Simulation summary

compound; space group; system; functional; remark; result
β-Si3N4; -; H_{i}–B_{Si} pair, M_tot = 1 μ_B at q = -1, M_tot = 0 μ_B at q = -2, metastable state at q = -2; r2SCAN; "one charge is never the lowest (negative U); it has rearranged away from the named sites; the pair isn't bound at some charges; such values missed their lab check"; "Franck–Condon energy EFC in final charge state -1, from the ground-state geometry of initial charge state -2 1.92 eV; Franck–Condon energy EFC in final charge state -2, from the ground-state geometry of initial charge state -1 1.66 eV"
monoclinic HfO2; P2_1/c; V_{Hf}, M_tot = 0 μ_B at q = -2, M_tot = 1 μ_B at q = -3, metastable state at q = -2; HSE06; "one charge is never the lowest (negative U); such values missed their lab check"; Franck–Condon energy EFC in final charge state -3, from the ground-state geometry of initial charge state -2 4.53 eV
α-quartz SiO2; P3_221; H_{i}–Ga_{Si} pair, total magnetization (μB): 0 for q = 0, 1 for q = -1; r2SCAN; "it has rearranged away from the named sites; one charge is never the lowest (negative U); such values missed their lab check"; Franck–Condon energy EFC in final charge state 0, from the ground-state geometry of initial charge state -1 2.66 eV
4H-SiC; P63mc; interstitial Pt, net spin 0 μB at charge +2 and 1 μB at charge +1; HISS; such values missed their lab check; "Franck–Condon energy EFC in final charge state +2, from the ground-state geometry of initial charge state +1 0.71 eV; Huang–Rhys S of the final charge state +2 after a vertical transition at the geometry of charge state +1 23; effective harmonic phonon energy of the q = +2 potential energy curve in the +2/+1 configuration coordinate diagram 28 meV; Franck–Condon energy EFC in final charge state +1, from the ground-state geometry of initial charge state +2 0.51 eV; Huang–Rhys S of the final charge state +1 after a vertical transition at the geometry of charge state +2 18; effective harmonic phonon energy of the q = +1 potential energy curve in the +2/+1 configuration coordinate diagram 24 meV"
diamond cubic Si; Fd-3m; Au on Si's site next to interstitial F, net spin 0 μB at charge +2 and 1 μB at charge +1; r2SCAN; "it has rearranged away from the named sites; one charge would lose its carrier to a band; such values missed their lab check"; "Franck–Condon energy EFC in final charge state +2, from the ground-state geometry of initial charge state +1 0.08 eV; Huang–Rhys S of the final charge state +2 after a vertical transition at the geometry of charge state +1 6.2; effective harmonic phonon energy of the q = +2 potential energy curve in the +2/+1 configuration coordinate diagram 12 meV; Franck–Condon energy EFC in final charge state +1, from the ground-state geometry of initial charge state +2 0.06 eV; Huang–Rhys S of the final charge state +1 after a vertical transition at the geometry of charge state +2 4.8; effective harmonic phonon energy of the q = +1 potential energy curve in the +2/+1 configuration coordinate diagram 11 meV"